Compound; Symmetry; Theory; ρ [g cm⁻³]; Signed distance to the hull of all other phases (positive above) [meV per atom]; Cohesive energy [eV per atom]; DOS at the Fermi level [per eV per atom]
AuBi2; Pa-3; r²SCAN; 12.03; 3; 2.67; 0.49